Simulation summary

[mBJ] ZnSiN₂ [R3̄m], under uniaxial strain of +2.4% in the [0001] direction, other dimensions fixed: directionally averaged hole effective mass (harmonic mean) = 0.730 m₀
[r2SCAN] Na₄GaI₃Cl₂ [Cm]: directionally averaged hole effective mass (harmonic mean) = 2.272 m₀, ω_max(Γ) of the simulation cell = 173.8 1/cm, E_mix (ref. Na₄GaI₅ and Na₄GaCl₅, both C2/m) = 27.49 meV per atom
[EV93] Ba₂CaSrNb₂O₉ [P3̄m1] (remark: doubtful): directionally averaged hole effective mass (harmonic mean) = 1.996 m₀
[PBEsol] Rb₂AgCuTe₂ [P6̄m2]: directionally averaged hole effective mass (harmonic mean) = 0.128 m₀, isotropic shear modulus μ (Hill approximation) = 16.85 GPa, isotropic Young's modulus in the Voigt–Reuss–Hill (VRH) scheme = 42.43 GPa, C11 = 76.29 GPa, C12 = 34.35 GPa
[r2SCAN] CaHgF₄ [P4/mmm], 1/1 superlattice (remark: doubtful): directionally averaged hole effective mass (harmonic mean) = 2.372 m₀
[PBEsol] FrK₃Cl₄ [Cmmm] (remark: doubtful): directionally averaged hole effective mass (harmonic mean) = 1.598 m₀
[OFR2] HfZrTiS6 [P312]: directionally averaged hole effective mass (harmonic mean) = 0.706 m₀
[HLE16] Al3P2As [I-4m2]: directionally averaged hole effective mass (harmonic mean) = 0.376 m₀
[HSE06] GaAsSSe₃ [P1] (remark: doubtful): directionally averaged hole effective mass (harmonic mean) = 0.534 m₀
[WC] SnGeSi₂O₈ [Immm]: directionally averaged hole effective mass (harmonic mean) = 1.393 m₀
[PBEsol] BaCuSbSe₃ [P2₁/m] (remark: doubtful): directionally averaged hole effective mass (harmonic mean) = 1.246 m₀
[EV93] ZnCdAl₂Ga₂O₈ [C2/m] (remark: doubtful): directionally averaged hole effective mass (harmonic mean) = 1.619 m₀
[PBEsol] Na₂ScPS₄ [P2/m]: directionally averaged hole effective mass (harmonic mean) = 0.358 m₀, isotropic shear modulus μ (Hill approximation) = 37.73 GPa, isotropic Young's modulus in the Voigt–Reuss–Hill (VRH) scheme = 92.68 GPa, VRH Poisson's ratio = 0.228, speed of sound (longitudinal, polycrystalline) = 6.254 km/s
[PBEsol] Zn₃Al₂O₆ [R3m]: directionally averaged hole effective mass (harmonic mean) = 1.262 m₀, isotropic shear modulus μ (Hill approximation) = 55.28 GPa, isotropic Young's modulus in the Voigt–Reuss–Hill (VRH) scheme = 150.2 GPa, C11 = 248.9 GPa, C12 = 154.6 GPa
[PBEsol] BaSr₂Sc₄O₉ [R3̄m]: directionally averaged hole effective mass (harmonic mean) = 1.256 m₀, isotropic shear modulus μ (Hill approximation) = 57.47 GPa, isotropic Young's modulus in the Voigt–Reuss–Hill (VRH) scheme = 150.0 GPa, C11 = 232.9 GPa, C12 = 81.33 GPa, C13 = 59.07 GPa
[r2SCAN+rVV10] MgZn2Hg2Te5 [Imm2]: directionally averaged hole effective mass (harmonic mean) = 0.189 m₀
[r2SCAN] RbInPH [P6₃mc]: directionally averaged hole effective mass (harmonic mean) = 0.293 m₀
[LMBJ] LiTiPtAl [F-43m] (remark: doubtful): directionally averaged hole effective mass (harmonic mean) = 1.187 m₀
[PBEsol] AgTaF6 [R-3m] (remark: doubtful): directionally averaged hole effective mass (harmonic mean) = 3.564 m₀
[HSE06] SrMg₃Si₂ [Pn3̄m] (remark: doubtful): directionally averaged hole effective mass (harmonic mean) = 1.427 m₀
[WC] InAl3PSb3 [Pmm2]: directionally averaged hole effective mass (harmonic mean) = 0.147 m₀
[r2SCAN-L] Ag₂NaTa₃O₉ [P3̄m1]: directionally averaged hole effective mass (harmonic mean) = 1.830 m₀
[optPBE-vdW] ordered Rb₀.₅K₁.₅Se [P4̄m2]: directionally averaged hole effective mass (harmonic mean) = 2.777 m₀
[LMBJ] InGa₂SbAs₂ [Cm]: directionally averaged hole effective mass (harmonic mean) = 0.121 m₀